Simulation summary

formula & symmetry & system & method & remark & result & experimental value \\
\hline
monoclinic Ta2Pd4AgHg2 & #12 & - & PET-OMAD-S (machine-learned potential) & - & shear modulus (Hill average) 49.90 GPa; Young's modulus (Hill average) 136.5 GPa; highest zone-centre vibration of the computed cell 194.3 cm⁻¹; energy of mixing from Ta2Pd4Hg3 and Ta2Pd4Ag3 in the C2/m structure 6.457 meV/atom; Poisson's ratio (Hill average) 0.368; longitudinal speed of sound in a polycrystal 4.035 km/s & - \\
cubic ordered V3Te0.5Se0.5 & #200 & - & PET-OMat-S (machine-learned potential) & - & bulk modulus 153 GPa & - \\
triclinic AgCu2O4 & #2 & cadmium-on-copper substitution (site 1 of 2), 12.5% Cd doping & GGA-PBEsol & - & lattice constant a 4.775 Å; lattice constant b 3.517 Å; lattice constant c 5.215 Å; mean distance from the doped site to its 4 nearest neighbours 2.166 Å; change in volume per atom -1.691 % & - \\
trigonal Mo3VSeTe7 & #156 & antimony-on-tellurium substitution (site 6 of 7), 1 in every 21 substituted & B3LYP & - & theoretical gap between filled and empty levels 0.000 eV; net spin moment of the cell 4 μB; largest spin moment on one atom 1.594 μB & - \\
(10-10) hexagonal Ca3PdIn3Ge2 surface & #189 & d_slab = 18.9 Å & HSE & doubtful: it includes the strain energy of another functional's geometry & surface energy 0.93 J/m² & - \\
RuCuO4 & - & film, in (010) orientation,, ~9 Å slab cut parallel to the {100} planes of the tetragonal parent structure & SCAN+rVV10 & - & work function 6.54 eV & - \\
(100) tetragonal Ti4N3 surface & #139 & d_slab = 6.3 Å & HSE & - & work function 2.74 eV & - \\
Cu2SiSe3 & Cm & - & r²SCAN & - & lattice constant a 6.765 Å; lattice constant b 11.55 Å; lattice constant c 3.886 Å; density 5.237 g/cm³; mean distance to the nearest neighbour 2.327 Å; mean distance from Cu to its 4 nearest neighbours 2.399 Å & Cu2SiSe3 (β, monoclinic, Cc): density = 5.237 g/cm³ (X-ray density) \\